| crystal | symmetry | theory | remark | result |
|---|---|---|---|---|
| hexagonal Al5C3N(0001) on hexagonal CdSe(0001)A | - | r2SCAN+rVV10 with HSE06 band edges | - | valence offset (film less substrate) 0.194 eV; conduction offset (film less substrate) 1.04 eV |
| cubic KCl(100) on a tetragonal SnO2(100) substrate, lattice match 2 | - | r2SCAN+rVV10 | - | work of separation 0.313 J/m²; shortest distance across 2.51 Å; interface dipole -1.31 eV |
| InAs0.4375P0.5625/In0.75Ga0.25As heterostructure, strained to InP (001) | - | HSE06 + spin-orbit coupling | - | electron barrier from the first layer into the second -0.223 eV; hole barrier from the first layer into the second -0.225 eV; calculated first layer's gap 0.896 eV; calculated second layer's gap 0.448 eV |
| orthorhombic Y3SbO7 | No. 63 | r²SCAN | - | bulk modulus 170 GPa |
| face-centered cubic Ag(110) on an orthorhombic SrCaGe(001) substrate | - | r2SCAN+rVV10 | - | shortest distance across 2.56 Å; interface dipole 1.77 eV |
| cubic RbH(100) on cubic ZnTe(100) | - | r2SCAN+rVV10 with HSE06 band edges | - | valence offset (film less substrate) -1.57 eV; conduction offset (film less substrate) 0.299 eV |
| tetragonal Ba2PbO4(001) on cubic Ge(100) | - | r2SCAN+rVV10 with HSE06 band edges | - | valence offset (film less substrate) -2.66 eV; conduction offset (film less substrate) -0.925 eV |
| TiN(001) on BeAl2O4(100) (olivine structure) | - | r2SCAN+rVV10 | - | spacing 2.06 Å |
| pyrochlore-type La2Zr2O7(110) on tetragonal CuInS2(110) | - | r2SCAN+rVV10 with HSE06 band edges | - | valence offset (film less substrate) -2.32 eV; conduction offset (film less substrate) 2.03 eV |
| Fm-3m Al(111) on C2/m BiSe2(100) | - | r2SCAN+rVV10 with HSE06 band edges | this method failed a lab check: a barrier's change between two metals on one substrate | hole barrier 0.880 eV |
| orthorhombic Ag3Sn(001) on a cubic HoTe(100) substrate | - | r2SCAN+rVV10 | - | work of separation 1.22 J/m²; shortest distance across 3.01 Å; contact potential 1.10 eV |
| P21/m HfTe3(001) on Pm-3m ScAl3(100) | - | r2SCAN+rVV10 | - | work of separation 1.01 J/m²; shortest distance across 2.98 Å; contact potential 1.03 eV |
| P-31m Ta2N(11-2-1) on P42/mnm TaO2(110) | - | r2SCAN+rVV10 | - | work of separation 2.50 J/m²; shortest distance across 1.97 Å; contact potential -0.00567 eV |
| cubic ScPt3(100) on a cubic CoCr2O4(100) substrate | - | r2SCAN+rVV10 | this method failed a lab check: work of separation | work of separation 2.74 J/m² |
| 2D heterostructure PtTe2/In2Se3-up | - | HSE06 with r2SCAN's spin-orbit shift | unreliable, as it has next to no gap | calculated lower sheet's gap 1.50 eV; calculated upper sheet's gap 0.646 eV |
| InSe(0001) (P63/mmc) on rhombohedral KErTe2(0001) | - | r2SCAN+rVV10 with HSE06 band edges | 4f levels left out | valence offset (film less substrate) -1.72 eV; conduction offset (film less substrate) -2.25 eV |
| K(110) on Ta-ended TaN(10−11) (tungsten carbide structure) | - | r2SCAN+rVV10 | - | work of separation 1.11 J/m²; work of adhesion (at most twice the metal's surface energy) 0.265 J/m²; contact angle 0 degrees; spacing 2.94 Å |
| tetragonal FePt(100) on a rhombohedral BiAlO3(11-20) substrate | - | r2SCAN+rVV10 | - | shortest distance across 1.85 Å; interface dipole 0.0437 eV |
| P63/mmc Hf(0001) on P63/mmc WS2(0001) | - | r2SCAN+rVV10 with HSE06 band edges | this method failed a lab check: a barrier's change between two metals on one substrate | electron barrier 0.662 eV; hole barrier 0.842 eV |
| CdSe/Zn0.75Mg0.25Se0.1875Te0.8125 heterostructure, strained to GaSb (001) | - | HSE06 + spin-orbit coupling | - | electron barrier from the first layer into the second 1.17 eV; hole barrier from the first layer into the second -0.567 eV; calculated first layer's gap 1.39 eV; calculated second layer's gap 1.99 eV |
| cubic MgS(100) on cubic RuS2(100) | - | r2SCAN+rVV10 with HSE06 band edges | - | valence offset (film less substrate) -0.665 eV; conduction offset (film less substrate) 1.42 eV |
| face-centered cubic Ag(100) on a β-BeO2H2(001) substrate | - | r2SCAN+rVV10 | - | shortest distance across 2.56 Å; interface dipole 0.783 eV |
| cubic Laves phase HfMo2(111) on a cubic HfW2(111) substrate | - | r2SCAN+rVV10 | - | work of separation 7.21 J/m²; shortest distance across 2.67 Å; contact potential -1.43 eV |
| tetragonal Na2HgO2(001) on a cubic In2O3(100) substrate, lattice match 2 | - | r2SCAN+rVV10 | - | shortest distance across 2.02 Å |